Simulation summary

crystal, case, functional, remark, result
"YInO3/BaTiO3 heterojunction, coherently strained to (001)-oriented La0.5Y0.5Al0.25In0.75O3", -, a dielectric-dependent hybrid + spin-orbit coupling, -, hole barrier from the first layer into the second 0.053 eV; calculated first layer's gap 4.828 eV; calculated second layer's gap 3.197 eV
cubic ZrN(100) grown on PbFCl-type BaHCl(001), -, r²SCAN+rVV10, -, shortest distance across 2.92 Å; interface dipole -0.07 eV
H in an interstitial site at the interface between NiSi(010) and the Si(001) substrate, 1.69 × 10¹⁴ atoms per square centimeter, HSE06, another sort of site lies lower; this method puts another site lower; an idealized interface; the same calculation in r2SCAN failed its lab check, segregation energy (from the interior of Si) -1.29 eV; segregation energy (from the interior of NiSi) -0.54 eV; partition energy (inside NiSi less inside Si) -0.75 eV; shift of the electron barrier (doped less clean) -0.15 eV
crystalline HfZrN2 gate on a-Al2O3, -, r²SCAN, a learned potential made the glass, work function of the parted electrode 4.035 eV; unrelaxed work of separation 1.278 J/m²
TiCr2 in contact with GaP(001), -, r²SCAN with HSE06 band edges, this method failed its lab check, electron barrier 1.09 eV; hole barrier 1.15 eV
"AlAs0.8125Sb0.1875/GaAs heterojunction, coherently strained to (001)-oriented GaAs", -, HSE06 + spin-orbit coupling, -, electron barrier from the first layer into the second -0.048 eV; hole barrier from the first layer into the second -0.183 eV; calculated first layer's gap 1.535 eV; calculated second layer's gap 1.304 eV
monolayer GeS/NiSi2(111), -, r²SCAN+rVV10, the sheet didn't stay whole, unrelaxed work of separation 1.294 J/m²; spacing 2.263 Å; work function of the contact 4.702 eV; change of vacuum level on adding the sheet -0.210 eV
ZrW2 on AlSb(001), -, r²SCAN with HSE06 band edges, this method failed its lab check, electron barrier 0.96 eV; hole barrier 0.61 eV
tetragonal TeO2(110) contacted by MAX-phase Ti2AlN(0001), -, r²SCAN+rVV10 with HSE06 band edges, this method failed a lab check: a barrier's change between two metals on one substrate, electron barrier 1.80 eV; hole barrier 2.33 eV
cubic AlP(110) grown on rhombohedral RbIO3(11-20), -, r²SCAN+rVV10, -, work of separation 1.01 J/m²; shortest distance across 1.58 Å; interface dipole 1.29 eV
"In0.4375Al0.25Ga0.3125As0.625P0.375/In0.3125Al0.0625Ga0.625As0.8125P0.1875 heterojunction, coherently strained to (001)-oriented InP", -, HSE06 + spin-orbit coupling, -, electron barrier from the first layer into the second -0.220 eV; hole barrier from the first layer into the second -0.194 eV; calculated first layer's gap 1.258 eV; calculated second layer's gap 0.843 eV
tetragonal CuGaS2(110) covered by cubic SrO(100), -, r²SCAN+rVV10 with HSE06 band edges, -, valence offset (film less substrate) -1.88 eV; conduction offset (film less substrate) 0.71 eV